DFT results

compound, symmetry, theory, result
Tl2Ba4O9C, Cm, DFT-r2SCAN, effective mass m_n* for electrons 11° away from the a axis 0.63 m_e; electron effective mass m_e* at 11° from the (001) normal 0.66 m_e; conduction-band effective mass along b 0.80 m_e
K2GeSe4, P21/c, DFT-HSE06, computed smallest valence-to-conduction band separation at the same k-point 2.79 eV; computed SOC-corrected band gap 2.70 eV
Cm3Re2O10, C2/m, DFT-r2SCAN, "conduction-band density-of-states effective mass 6.7 m_e; CB effective density of states at 300 K 4.3e+20 cm^-3; ΔE to next CB (same spin) 0.30 eV; effective hole mass 2.4 m_e; m*_DOS,h 4.3 m_e; effective density of states in the valence band at 300 K 2.3e+20 cm^-3"
NiLa2Ge, P21/m, DFT-r2SCAN, average volume per atom 25.6 Å3/atom
C15H7F3N2OS, P-1, DFT-HSE06, computed VBM–CBM gap 3.70 eV
RaAlBO3F2, P63/m, DFT-r2SCAN, ΔE_hull 0.0 meV/atom; crystal binding energy relative to isolated atoms 6.12 eV atom⁻¹; volumetric mass density 5.68 g/cm3; SOC-corrected formation energy -3.422 eV atom⁻¹
SnCdP14, Pnma, DFT-r2SCAN, average Bader charge of Cd 0.69 e; average Bader charge of Sn 0.81 e; average Bader charge of P -0.11 e
In2RbCsCl4, P2/m, r2SCAN+rVV10, nearest-neighbour bond length d(In–Cl) 3.17 angstrom; nearest-neighbour bond length d(Rb–Cl) 3.30 angstrom; nearest-neighbour bond length d(Cs–Cl) 3.37 angstrom